CoSc$_{4}$Sb in No. 15 | DFT-PBEsol | modulus of rigidity (Hill average): 24.09 GPa | isotropic Young's modulus in the Voigt–Reuss–Hill (VRH) scheme: 64.39 GPa | VRH Poisson's ratio: 0.336 | isotropic aggregate V$_{P}$: 4.530 km/s | transverse wave speed c$_{T}$ in a polycrystalline solid: 2.249 km/s | elastic Debye temperature θ$_{D}$: 272.6 K
Pd$_{3}$PtFe$_{4}$ in No. 51, neutral iron vacancy ($\mathrm{V_{Fe}}$) (site 2 of 2), 32-atom supercell, referenced to the pure elements | DFT-r2SCAN (remark: doubtful: it includes the strain energy of another functional's geometry) | ΔE$_{f}$: 1.14 eV